V6NiPt3 in Amm2 | PET-OMat-S (machine-learned potential) | cell volume per atom: 13.7 A^3/atom
Sc6IrSe2 in P-62m | r²SCAN | theoretical VBM–CBM gap: 0.00 eV
TaRh2(001) surface in Cmcm, t_film = 9.7 Å | LDA (remark: doubtful: it includes the strain energy of another functional's geometry) | surface energy σ: 3.10 J m⁻²
TiTaPt2Al4 in Pmm2 | GGA-PBEsol | density of states within about 0.4 eV of the Fermi energy: 0.677 states/eV per atom
LiAl4InS4Se4 in P-42m | GGA-PBEsol | ΔE_mix vs. P-42m LiIn5S4Se4 and P-42m LiAl5S4Se4: -10.66 meV atom⁻¹
Zn2Ge3O8 in C2/m | rigid-ion Morse (force field) | bulk elastic modulus: 165 GPa
AgFeI4 in I-4 | r2SCANh (remark: not the ground state) | maximum atom-resolved spin moment: 3.775 μ_B
Ti3GaC in C2/m, Ta substituting for Ti (next to 1 C), 1 in 18 | GGA-PBEsol | density of states within about 0.4 eV of the Fermi energy: 0.745 states/eV per atom
YScTe3 in P2_1/m | HSE | theoretical VBM–CBM gap: 1.16 eV
Ba2TiSe4 in P2_1/m, neutral vacant Se site (Va_Se) (site 2 of 3), 28-atom supercell, elemental reference states | HSE (remark: doubtful: it includes the strain energy of another functional's geometry) | E_form: 3.67 eV
LaScCu4(10-10) surface in P6/mmm, t_film = 3.7 Å | HISS | electron work function: 4.21 eV
IrRh(110) surface in Pmmn, t_film = 11.0 Å | LDA (VWN) | density of states within about 0.2 eV of the Fermi energy: 1.283 states/eV per atom
Fe4PtNi in P2/m | mBEEF | net magnetic moment μ: 2.07 μB/atom
YPd2Sn(10-10) surface in P6_3/mmc, t_film = 11.8 Å | r²SCAN | electron work function: 3.52 eV
Mg3HgTe2Se2 in Cmm2 | PBEsol+D3 | cell volume per atom: 29.1 A^3/atom
W2V2S5Se3 in P3m1 | rVV10 | a-axis lattice constant: 3.268 Å | unit-cell edge length c: 25.07 Å